Calculated properties

formula & symmetry & system & method & remark & magnetic moment per atom [μB/atom] & measured \\
\hline
Cr₃Hf₂Ta₃C₈ & P2/m & - & GGA-PBEsol & - & 0.29 & - \\
Ta₂Co₃NiSi₄ & P-4m2 & with the lattice vectors of Hf₂Co₃NiSi₄ & LDA & - & 0.06 & - \\
Ti2CrIr2CuGa2 & P-4m2 & - & vdW-DF & - & 0.15 & - \\
SrHfFe4Ge4 & C2/m & - & GGA-PBEsol & - & 0.67 & - \\
Fe9Al8In4 & P1 & +0.75% biaxial strain in the (100) plane & HSE & - & 0.98 & - \\
Ba₃NiO₄ & R-3c & - & PBEsol+U & - & 0.25 & - \\
MgVO₃ & Cmcm & -3% (010) biaxial strain & LDA+U & - & 0.20 & - \\
MoRuCoAl & Pmmm & - & BEEF-vdW & - & 0.41 & - \\
Fe4CoNi2 & Fmm2 & +1% biaxial strain in the (001) plane & r²SCAN & - & 2.01 & - \\
CoAg₆Al & P4/mmm & +2.25% (001) biaxial strain & TM & - & 0.00 & - \\
Sr₂LaFe₃O₉ & P-3m1 & +1% (0001) biaxial strain & GGA-PBEsol & - & 0.65 & - \\
Ti₂VTe₄ & P-1 & +0.8% (001) biaxial strain & r²SCAN & - & 0.29 & - \\
Sr₂ZrRuO₆ & Fm-3m & - & r²SCAN+rVV10 & - & 0.20 & - \\
monoclinic nickel tungstate & - & +2% (010) biaxial strain & r²SCAN & - & 0.33 & - \\
OsS2Cl12 & C2/m & on the lattice of OsS2Br12 & rVV10 & - & 0.13 & - \\
MnFe4Co2Pd & P42/mmc & - & HSE & - & 2.66 & - \\
BeMnS₂ & I-42d & at p = 4.5 GPa & mBEEF & - & 0.00 & - \\
Rh₇Co & Fm-3m & - & PBEsol+SOC & not the ground state & 0.38 & - \\
L12 FePd3 & Pm-3m & spins alternating (110) planes & LDA & - & 0.00 & FePd3 (Cu3Au type, Pm-3m): saturation moment per atom = 1 μB (approximate value) \\
MnCoZn₂ & I4/mmm & - & HSE & - & 1.32 & - \\
Co₂Au₂InSb & P-6m2 & - & rMGGAC & - & 0.29 & - \\
RhCo & C2/m & - & r²SCAN & - & 1.43 & - \\
Co2Pt2Ni3 & Cm & - & r²SCAN & - & 1.00 & - \\
Co₇Ni₅ & Pmm2 & [001] axis strained by +3%, remaining dimensions unchanged & r²SCAN & - & 1.35 & - \\